Calculated properties

SnCuAg (I4mm)
functional: PBEsol
density of states N(E) averaged over approximately E_F ± 0.2 eV: 0.282 states/eV per atom
Hill shear modulus: 16.79 GPa
modulus of elasticity (Hill average): 47.67 GPa
stiffness matrix element C11: 98.92 GPa
stiffness matrix element C12: 95.19 GPa
stiffness matrix element C13: 90.03 GPa

Pt2CuAl (I4/mmm)
functional: HISS
density of states N(E) averaged over approximately E_F ± 0.2 eV: 0.178 states/eV per atom
Fermi-surface average of v_F: 12.91 10⁵ m/s

D022 Ni₃Mo
functional: rSCAN
density of states N(E) averaged over approximately E_F ± 0.2 eV: 0.721 states/eV per atom
Fermi-surface average of v_F: 3.234 10⁵ m/s

WTaPd4 (P4/mmm)
functional: HISS
density of states N(E) averaged over approximately E_F ± 0.2 eV: 0.584 states/eV per atom

L12 TiIr3 (Pm-3m), +2% biaxial strain in the (111) plane
functional: optB88-vdW
density of states N(E) averaged over approximately E_F ± 0.2 eV: 0.731 states/eV per atom
Fermi-surface average of v_F: 4.616 10⁵ m/s

Al₄CuPdSc₂ (Amm2), constrained to the Y₂PdCuAl₄ lattice
functional: PBEsol
density of states N(E) averaged over approximately E_F ± 0.2 eV: 0.346 states/eV per atom

Pt₄Ti₃ (I4/mmm), ε_[100] = +1.6%, uniaxial
functional: r2SCAN
density of states N(E) averaged over approximately E_F ± 0.2 eV: 0.706 states/eV per atom
strain energy E_s: 1.035 meV/atom
applied uniaxial stress (σ > 0 for tension): 1.384 GPa

AgPdSr₂ (P4/mmm)
functional: TM
density of states N(E) averaged over approximately E_F ± 0.2 eV: 0.498 states/eV per atom
Fermi-surface average of v_F: 5.656 10⁵ m/s

NbZrAs (I4/mmm), +0.8% (001) biaxial strain
functional: TM
density of states N(E) averaged over approximately E_F ± 0.2 eV: 0.533 states/eV per atom
strain energy E_s: 1.999 meV/atom
mean in-plane stress (negative in compression): 2.498 GPa

ordered Sn₀.₅Ge₀.₂₅Si₀.₂₅ (P3m1), +1.5% (11-20) biaxial strain
functional: PBEsol
density of states N(E) averaged over approximately E_F ± 0.2 eV: 0.276 states/eV per atom
Fermi-surface average of v_F: 4.754 10⁵ m/s
strain energy E_s: 3.486 meV/atom
mean in-plane stress (negative in compression): 1.400 GPa

Cu₂PbSrAs₂ (P-3m1)
functional: PBEsol
density of states N(E) averaged over approximately E_F ± 0.2 eV: 0.232 states/eV per atom

PtScMg (Cmcm)
functional: PBEsol
density of states N(E) averaged over approximately E_F ± 0.2 eV: 0.641 states/eV per atom
Hill shear modulus: 42.37 GPa
modulus of elasticity (Hill average): 112.2 GPa
polycrystalline Poisson's ratio ν (Hill average): 0.324
polycrystalline longitudinal sound velocity: 4.504 km/s
isotropic aggregate V_S: 2.300 km/s

TaRu2 (P-6m2)
functional: r2SCAN
density of states N(E) averaged over approximately E_F ± 0.2 eV: 0.987 states/eV per atom
direction-averaged Drude plasma frequency: 5.700 eV
unscreened plasma energy in the basal plane: 6.551 eV
Drude plasma frequency for light polarized along c: 3.409 eV
direction-averaged ρλ: 8.062 10⁻¹⁶ Ω m²
resistivity–mean free path product in the basal plane: 6.239 10⁻¹⁶ Ω m²

AlNiRuTa (P4mm)
functional: LDA
density of states N(E) averaged over approximately E_F ± 0.2 eV: 0.832 states/eV per atom
Fermi-surface average of v_F: 3.427 10⁵ m/s

Cu₄ZnZr (F-43m), constrained to the ZrAuCu₄ lattice
functional: PBEsol
density of states N(E) averaged over approximately E_F ± 0.2 eV: 0.277 states/eV per atom

In₂Pt (Fm-3m)
functional: BLYP
density of states N(E) averaged over approximately E_F ± 0.2 eV: 0.473 states/eV per atom
Fermi-surface average of v_F: 9.107 10⁵ m/s

Al₅CoY (P4/mmm), constrained to the ScCoAl₅ lattice
functional: r2SCAN-L
density of states N(E) averaged over approximately E_F ± 0.2 eV: 0.266 states/eV per atom

Pd₃Mg₂Sb (P-3m1)
functional: HSEsol
density of states N(E) averaged over approximately E_F ± 0.2 eV: 0.293 states/eV per atom

Pt₂YLa (Amm2)
functional: BEEF-vdW
density of states N(E) averaged over approximately E_F ± 0.2 eV: 0.694 states/eV per atom
Fermi-surface average of v_F: 4.679 10⁵ m/s

Ni₄SiAs₃ (P-6m2)
functional: SCAN+rVV10
density of states N(E) averaged over approximately E_F ± 0.2 eV: 0.413 states/eV per atom

Ta2InAl (I-4m2)
functional: SCAN
density of states N(E) averaged over approximately E_F ± 0.2 eV: 0.564 states/eV per atom
Fermi-surface average of v_F: 4.463 10⁵ m/s

ordered W₀.₅Mo₀.₅Ge₀.₅Si₁.₅ (Cm)
functional: PBEsol
density of states N(E) averaged over approximately E_F ± 0.2 eV: 0.101 states/eV per atom
Hill shear modulus: 184.1 GPa
modulus of elasticity (Hill average): 429.8 GPa
direction-averaged Drude plasma frequency: 2.577 eV
direction-averaged ρλ: 48.73 10⁻¹⁶ Ω m²
polycrystalline Poisson's ratio ν (Hill average): 0.167

Nb₃TaAsN₃ (Pmm2)
functional: HSE06
density of states N(E) averaged over approximately E_F ± 0.2 eV: 0.283 states/eV per atom

MoNaCsCl₆ (P312), +2.4% biaxial strain in (0001), no Poisson relaxation
functional: TASK
remark: doubtful: the run may have ended in a false, metastable or unconverged electronic or spin state
density of states N(E) averaged over approximately E_F ± 0.2 eV: 0.876 states/eV per atom
spin polarization P close to the Fermi level: 100 %
largest atomic spin magnetic moment: 1.924 Bohr magnetons

PtRhMoTa (Pmmm)
functional: LDA
density of states N(E) averaged over approximately E_F ± 0.2 eV: 0.527 states/eV per atom
Fermi-surface average of v_F: 6.045 10⁵ m/s

ZnPdLaGe₂ (I-4m2), -2% (110) biaxial strain
functional: r2SCAN
density of states N(E) averaged over approximately E_F ± 0.2 eV: 0.244 states/eV per atom
strain energy E_s: 8.358 meV/atom
mean in-plane stress (negative in compression): -3.498 GPa

VNiF₆ (R-3), constrained to the NiWF₆ lattice
functional: r2SCAN
remark: doubtful: the run may have ended in a false, metastable or unconverged electronic or spin state
density of states N(E) averaged over approximately E_F ± 0.2 eV: 0.665 states/eV per atom
spin polarization P close to the Fermi level: 100 %

Ga₅N₄Sb (Imm2)
functional: TASK
density of states N(E) averaged over approximately E_F ± 0.2 eV: 0.094 states/eV per atom

ordered Ta₀.₅Nb₁.₅Au (Amm2), constrained to the TaMo₃Au₂ lattice
functional: r2SCAN+D3(BJ)-ATM+SOC
density of states N(E) averaged over approximately E_F ± 0.2 eV: 0.510 states/eV per atom

hcp iridium
functional: LDA
density of states N(E) averaged over approximately E_F ± 0.2 eV: 1.167 states/eV per atom
Fermi-surface average of v_F: 5.328 10⁵ m/s

black phosphorus, ε_[100] = -0.75%, uniaxial
functional: LDA
density of states N(E) averaged over approximately E_F ± 0.2 eV: 0.053 states/eV per atom
strain energy E_s: 0.456 meV/atom
applied uniaxial stress (σ > 0 for tension): -1.085 GPa

MoW₂TaAs₄ (Amm2)
functional: HSE12s
density of states N(E) averaged over approximately E_F ± 0.2 eV: 0.284 states/eV per atom